Simulation summary

crystal, symmetry, case, functional, remark, result
Bi₃SbTe₆(0 1 0) surface, "P2₁/m, monoclinic", 8.6 Å thick film, PBEsol, -, ionisation energy 4.90 eV
zirconium titanium cobalt selenide (Zr₃Ti₃CoSe₂), "P6̄2m, hexagonal", -, PBEsol, -, bulk modulus B 145 GPa
tungsten molybdenum sulfide (WMo₂S₆), "Cm, monoclinic", "two-dimensional (2D) nanosheet, 2L", rVV10, doubtful, EA 4.53 eV
Zr₄Si₄Te₂SeS, "I4mm, tetragonal", -, PBEsol, -, heat of formation -1.05 eV/atom
copper zinc tin sulphide (Cu₂ZnSnS₄), "I4̄2m, tetragonal", "Pb_{Zn}, 1 out of 4", TM, doubtful: it includes the strain energy of another functional's geometry, ΔE_sub 1.62 eV
Cd4Zn4Se7Te, P3m1, "Sb substituting for Se (site 7 of 7), 4.76% Sb", r2SCAN, doubtful, total spin moment per cell 0.133 μ_B; largest local magnetic moment (spin contribution) 0.030 μ_B
cesium iodide (CsI₄), "P2₁/c, monoclinic", -, PBEsol, -, average volume per atom 45.4 A^3/atom
hafnium zirconium titanium nitride (Hf₂ZrTiN₄), "P3m1, trigonal", -, PBEsol, -, heat of formation -1.82 eV/atom